| compound | space group | system | theory | remark | result |
|---|---|---|---|---|---|
| hydrogenated amorphous silicon, with 10% H (modelled as H12Si108) | - | reaction Si-H + H2S → Si-SH + H2 of one molecule with one Si-H bond, mean over 3 typical bonds | PBE0-D3(BJ) on r2SCAN+rVV10 geometries | barely checked against measurements; a learned potential made the glass; probably about 0.2 eV too low, to judge by coupled cluster on molecules; at some sites it includes the molecule's move from another atom, where it may react more easily | activation barrier (from the molecule's lowest state beside the bond) 1.46 eV |
| deposition of solid W from gaseous WCl6 and Zn(C2H5)2 by WCl6 + 6 Zn(C2H5)2 → W + 6 Zn(C2H5)Cl + 6 C2H4 + 3 H2, with all other species gaseous | - | - | ωB97M(2) with measured sublimation enthalpies | the same calculation in ωB97M-V missed its lab check | reaction enthalpy at 298 K -1.08 eV |
| N2O on Ru(0001) with 1.9 preadsorbed MeCp ligands per nm² | - | 1.59 nm² surface supercell | rev-vdW-DF2 | - | shortest bond from adsorbate N to surface Ru 1.99 Å; shortest bond from adsorbate O to surface Ru 2.08 Å; N-N bond length within the adsorbate 1.33 Å; N-O bond length within the adsorbate 1.40 Å |
| hydrogen interstitial defect in amorphous In-Ga-Zn oxide of metal composition In:Ga:Zn = 2:2:1 | - | structure 7, 168 atoms per cell | HSE06 + transition-state theory with r2SCAN prefactors | a learned potential made the glass; the activation energy is too high, to judge by measurements | activation energy of the defect's diffusivity (charge +1, 100 to 400 °C) 1.02 eV; log10 of the diffusivity's Arrhenius prefactor in cm²/s (charge +1, 100 to 400 °C) -1.7 |
| aqueous In(OH)2(H2O)-OIn(OH)2(H2O) + H3PO4 reaction (In–O cleavage, In2O3 cluster model) | - | 3 added explicit waters, c(etchant) = 1 mol/L, via initial addition of the new group to the metal | r2SCAN-D4/SMD//B3LYP-D4 | this method missed its lab check; includes the metal's uptake of water; the metal may hold too few waters; forms with a further bridge, which can be much lower, were left out | Gibbs energy of the reactant complex relative to the separated reactants (25 °C) -107.2 kJ/mol; Gibbs energy of the first transition state relative to the separated reactants (In-O forms, 25 °C) -98.1 kJ/mol; Gibbs energy of the first intermediate relative to the separated reactants (with the bond whole and a new group other than water on the metal, 25 °C) -136.4 kJ/mol; Gibbs energy of the second transition state relative to the separated reactants (In-O forms and H transfer, 25 °C) -121.6 kJ/mol; Gibbs energy of the second intermediate relative to the separated reactants (with the bond whole and a new group other than water on the metal, 25 °C) -129.1 kJ/mol; Gibbs energy of the third transition state relative to the separated reactants (In-O breaks, 25 °C) -92.2 kJ/mol |
| pre-reactive complex for gas-phase ligand exchange between MoH(O)2Br and BH3 to form MoH2(O)2 and BH2Br | - | singlet state | ωB97X-D3(BJ) | - | B-Br distance (bond that the reaction forms) 4.31 Å; B-Br Mayer bond order (bond that the reaction forms) 0.00 |
| diamond cubic Si | - | substitutional bismuth complexed with a monovacancy, charge -1, spin 1, about C3v symmetry, nucleus: Si with 3 Si at 2.34 to 2.36 Å, with the most spin, mean of 3 alike | r2SCAN on HSE06 geometries | the isotropic part lacks core polarization | isotropic ²⁹Si hyperfine coupling a -168 MHz; axial ²⁹Si hyperfine coupling b (A∥ = a + 2b) -17.8 MHz |
| wurtzite GaN | P63mc | Ca on Ga's site next to P on N's site, net spin 1 μB at charge 0 and 0 μB at charge -1 | HSE06 | the pair isn't bound at some charges; from an extrapolated curve; such barriers missed their lab check, and real ones can be far lower | classical capture barrier from the configuration-coordinate curves (hole capture at charge -1) 0.20 eV |